Calculated properties

In4Pt4Mg in #166; r²SCAN; net magnetic moment μ 0.00 μB/atom
Ca2TiO4 in I4/mmm; HSE; atomic volume 12.3 Å^3/atom
PtGeS in #29, temperature: 300; r²SCAN; largest principal value of the r2SCAN BTE lattice thermal conductivity tensor at 300 K 25.97 W/(m·K); κL (avg., isotopically pure, 300 K, r2SCAN-BTE) 23.65 W/(m·K); τ_4ph⁻¹/τ_tot⁻¹ for heat-carrying modes (r2SCAN-BTE, T = 300 K) 3 %; Λ at κ_cum/κL = 0.5 (r2SCAN phonon BTE, 300 K) 142.0 nm
Sc2Se2BrCl in #25; a calculation of effective masses (r2SCAN on HSE06+D3's structure, without spin-orbit coupling); mh* along the lightest direction 0.28 m₀; VB1–VB2 splitting at the VBM 0.51 eV; minimum energy separation to the next conduction band for states near the CBM 0.02 eV; closest approach in energy of the top valence band to the next lower band around the VBM 0.33 eV; direction-averaged effective mass of electrons or holes, whichever is heavier (r2SCAN) 1.37 m₀